| Compound | Space group | Method | Result |
|---|---|---|---|
| rhombohedral RhIr2Sn4 | R-3m, rhombohedral | DFT-r2SCAN | ⟨V_Bader⟩(Rh) 19.4 Å³; ⟨V_Bader⟩(Ir) 23.1 Å³; ⟨V_Bader⟩(Sn) 19.1 Å³ |
| cubic UHO | F-43m, cubic | DFT-r2SCAN | ⟨V_Bader⟩(U) 19.6 Å³; ⟨V_Bader⟩(O) 13.3 Å³; ⟨V_Bader⟩(H) 7.9 Å³ |
| monoclinic Pt2As | C2/m, monoclinic | DFT-r2SCAN | ⟨V_Bader⟩(Pt) 17.7 Å³; ⟨V_Bader⟩(As) 14.2 Å³ |
| tetragonal Pd5Cu4Ga | P4/mmm, tetragonal | DFT-r2SCAN | ⟨V_Bader⟩(Pd) 15.8 Å³; ⟨V_Bader⟩(Cu) 11.0 Å³; ⟨V_Bader⟩(Ga) 11.1 Å³ |
| tetragonal NiCu6Ga | I4/mmm, tetragonal | DFT-r2SCAN | ⟨V_Bader⟩(Ni) 11.9 Å³; ⟨V_Bader⟩(Cu) 11.5 Å³; ⟨V_Bader⟩(Ga) 12.1 Å³ |
| rhombohedral As16Te3 | R-3m, rhombohedral | r2SCAN+rVV10 | ⟨V_Bader⟩(As) 22.1 Å³; ⟨V_Bader⟩(Te) 30.6 Å³ |
| Bi2Te | P-3m1 | r2SCAN+rVV10 | ⟨V_Bader⟩(Bi) 33.2 Å³; ⟨V_Bader⟩(Te) 38.7 Å³ |
| tetragonal LaNi2SnSb | P4/nmm, tetragonal | DFT-r2SCAN | ⟨V_Bader⟩(La) 22.4 Å³; ⟨V_Bader⟩(Ni) 16.2 Å³; ⟨V_Bader⟩(Sn) 23.8 Å³; ⟨V_Bader⟩(Sb) 23.5 Å³ |
| orthorhombic ScNpO4 | Cmmm, orthorhombic | r2SCAN+U | ⟨V_Bader⟩(Sc) 8.7 Å³; ⟨V_Bader⟩(Np) 15.1 Å³; ⟨V_Bader⟩(O) 14.0 Å³ |
| monoclinic KCoMoCl6 | C2, monoclinic | r2SCAN+U+rVV10 | ⟨V_Bader⟩(K) 21.6 Å³; ⟨V_Bader⟩(Co) 10.5 Å³; ⟨V_Bader⟩(Mo) 14.1 Å³; ⟨V_Bader⟩(Cl) 30.8 Å³ |
| monoclinic Li2CeFeH8 | P2/m, monoclinic | DFT-r2SCAN | ⟨V_Bader⟩(Li) 3.2 Å³; ⟨V_Bader⟩(Ce) 19.7 Å³; ⟨V_Bader⟩(Fe) 11.0 Å³; ⟨V_Bader⟩(H) 8.3 Å³ |
| TcHBrCl6 | P1 | r2SCAN+rVV10 | ⟨V_Bader⟩(Tc) 12.5 Å³; ⟨V_Bader⟩(H) 2.6 Å³; ⟨V_Bader⟩(Br) 33.8 Å³; ⟨V_Bader⟩(Cl) 28.2 Å³ |